Within r2SCAN, TmZn3 (Pnma, no. 62) (remark: 4f moments left out) is found to have a net magnetization of 0.0 μB per atom.
Within rev-vdW-DF2, SnClF (Pnma) is found to have a net magnetization of 0.0 μB per atom.